Calculated properties

1. clean (100) surface of TiN, full inhibitor layer of phenylphosphonic acid (bound by PhPO3H2 → PC6H6O3* + ½ H2), 4.5 molecules per nm² in a 1.78 nm² surface cell: r2SCAN+rVV10 (remark: its electronic state is in doubt) mean length of the O-Ti bonds to the surface 2.06 Å, mean Bader charge of a molecule's largest adsorbed fragment -0.70 e, change in the cell's dipole moment from the uninhibited surface (positive if its positive end points outward) -0.08 e Å